DD-RSH-CAM gives Sb substituting for Si in orthorhombic ZnSiN2 (Pna21) (1 in 8) a theoretical widest gap near the Fermi level of 2.576 eV, a theoretical gap between filled and empty levels of 1.590 eV, a net spin moment of the cell of 1 μB and a largest spin moment on one atom of 0.216 μB.

HSE06+D3(BJ) predicts that a neutral Te-on-Mo antisite (next to 1 S, 3 Se and 2 Te) in Mo4S2Se5Te (Pm) (24-atom cell) has a theoretical widest gap near the Fermi level of 0.501 eV and a theoretical gap between filled and empty levels of 0.501 eV.